Calculated properties

thermal ALD of platinum on Pt(111) with Pt(CH₃)₂(CO)₂ as the precursor, followed by O₂ and then CH₃OH (doses: 10 Pa for 2 s then 100 Pa for 10 s then 100 Pa for 10 s, with 5 s purges) was studied in a mean-field microkinetic model on optB88-vdW//rev-vdW-DF2 (worse than guessing on published processes) (remark: this model missed its lab check; the model has no sink for the precursor's carbon, so any that stays limits growth; saturation is unsure, as dense layers rebuild the surface; self-limited growth), where its net growth per cycle of platinum at a deposition temperature of 300 °C equals 6.0 atoms/nm² and its net growth per cycle of platinum at a deposition temperature of 400 °C equals 5.1 atoms/nm².